First-principles data

crystal  space group  system  theory  remark  result
ordered PtSe1.5Te0.5  #12  -  MS-PBEl  doubtful: it includes the strain energy of another functional's geometry  formation energy -0.34 eV per atom
AlZn3Sc4  #166  -  r2SCAN  -  density of states within about 0.2 eV of the Fermi level 0.675 states/eV per atom
Li4Si2Se5S  #8  -  HSE06  doubtful: it includes the strain energy of another functional's geometry  formation energy -1.01 eV per atom
PdNiAu2Sn6  P21/c  (010) surface, 12.8 Å film  HSE06  -  density of states within about 0.2 eV of the Fermi level 0.317 states/eV per atom
Al12W  #204  point defect Li(Al), sublattice concentration 1/48  PBEsol  -  substitution energy 0.48 eV
HfSnPtSe6  Cm  -  MACE-MPA-0+D3(BJ) (machine-learned potential)  -  bulk modulus 38 GPa
SrCaGaSi  Amm2  -  r2SCAN  -  density of states within about 0.4 eV of the Fermi level 0.355 states/eV per atom
Al3Pd2Nb  #123  (101)-oriented surface, 11.3 Å slab  PBEsol  -  surface energy 1.98 J/m²
Bi2Sb2S3Te3  #10  -  TASK  -  hole mass (harmonic mean over directions) 0.330 m_e
Ga3V5  #119  point defect v(V)× (next to 6 Ga and 6 V), supercell of 32 atoms, under vanadium-rich conditions  HSE06  doubtful: it includes the strain energy of another functional's geometry  formation energy 2.07 eV
ordered Rb2S0.5Se0.5  #123  -  r2SCAN  -  formation energy -1.25 eV per atom
calcium nitride bromide  #166  (11-20)-oriented surface, 7.3 Å slab  rSCAN  doubtful: it includes the strain energy of another functional's geometry  surface energy 0.88 J/m²
Mg2SrAs2  #164  (10-11)-oriented surface, 16.9 Å slab  HISS  -  theoretical smallest direct gap 2.514 eV
RhMn4La2B4  #69  -  r2SCAN  -  net magnetic moment 0.66 μB per atom
Rh2Ir7La3  #166  -  r2SCAN+rVV10  -  volume 18.2 Å³ per atom
H2VSeO5  #2  -  TM  -  theoretical widest gap near the Fermi level 1.565 eV; theoretical gap between filled and empty levels 1.187 eV